According to r2SCAN+rVV10 shifted to the HSE06 gap, Na2MgZnBi2 [Ibam] has a long-wavelength refractive index of 3.68, an ion-clamped dielectric constant of 13.5, a RI at 589 nm of 4.29, a double refraction at long wavelengths of 0.421, a birefringence Δn at 589 nm of 0.092 and a direct optical absorption onset E_onset at 1 μm⁻¹ of 0.71 eV.
According to r²SCAN, YBiO2F2 [P-4m2] has an electron effective mass for density of states calculations of 0.45 m_0, a 300 K effective density of conduction-band states N_C of 7.6e+18 per cm³, a splitting between the lowest and second-lowest conduction bands of 2.40 eV, an effective mass (holes) of 1.6 m_0, an effective hole mass for density of states calculations of 2.2 m_0 and an effective DOS N_v (T = 300 K) of 8.3e+19 per cm³.
According to HSE06, Cs2Ag3CeF12 [C2] has a maximum absolute site-projected moment within Ag spheres of 0.60 μB and a maximum absolute site-projected moment within F spheres of 0.17 μB.
At the r2SCAN+U+rVV10 level, Rb3TlMn2Br9 [P-3m1] shows a shortest Mn–Br bond length of 2.62 Å, a shortest Tl–Br bond length of 2.89 Å and a shortest Rb–Br bond length of 3.82 Å.